First-principles data

compound & symmetry & system & method & remark & result \\
\hline
CsK$_{2}$Rb$_{2}$F$_{5}$ & C2/m & - & DFT-PBEsol & - & average volume per atom 21.6 Å3/atom \\
MgZnS2 & P3m1 & +2.4% biaxial strain in the (0001) plane & DFT-r2SCAN & - & lattice constant a 4.000 Å; c-axis length 6.264 Å; D$_{calc}$ 2.943 g/cm3; mean NN distance 2.381 Å; smallest first-neighbour distance of zinc 2.340 Å; longest Zn–neighbour distance in the first coordination sphere 2.412 Å \\
LaAg$_{2}$Al$_{2}$ & I4/mmm & (110) plane strained biaxially by -0.75% & r²SCAN+SOC & - & average volume per atom 21.4 Å3/atom \\
PdMnO$_{2}$ & R$\bar{3}$m & - & DFT-HSE06 & doubtful: the run may have ended in a false, metastable or unconverged electronic or spin state & lowest Γ-point phonon frequency excluding acoustic modes (imaginary reported as negative) -1332 cm^-1 \\
Rb$_{2}$BaCd$_{2}$O$_{4}$ & C2/m & same cell size and shape as Cs$_{2}$BaCd$_{2}$O$_{4}$ & DFT-HSE06 & - & mean NN distance 2.368 Å; average nearest-neighbor distance at the 5-coordinate Rb site 3.061 Å \\
Rb3Bi3Te2SSe3 & Cm & - & DFT-PBEsol & - & modulus of rigidity (Hill average) 17.49 GPa; polycrystalline Young's modulus (Hill) 44.29 GPa; Voigt-Reuss-Hill Poisson ratio ν$_{VRH}$ 0.266; longitudinal sound velocity v$_{l}$ (polycrystalline) 3.044 km s⁻¹; transverse elastic wave velocity in the polycrystal 1.719 km s⁻¹ \\
rock salt BaO & Fm$\bar{3}$m & (001) plane strained biaxially by +0.5% & DFT-r2SCAN & - & average volume per atom 21.4 Å3/atom \\
HgGa$_{4}$P$_{4}$Se & R3m & - & MS0 & - & formation energy from the elements -0.37 eV atom⁻¹ \\
MgCd2Zn2Se5 & Imm2 & - & DFT-r2SCAN & - & electron effective mass 0.14 m_0 \\
TiRhCuGa & F$\bar{4}$3m & - & DFT-HSE06 & - & B$_{0}$ 177 GPa \\
CdHgSeTe & P3m1 & - & r²SCANh & - & average volume per atom 32.0 Å3/atom \\
AlPS$_{3}$Se & P1 & - & mBJ & - & electron effective mass 0.88 m_0 \\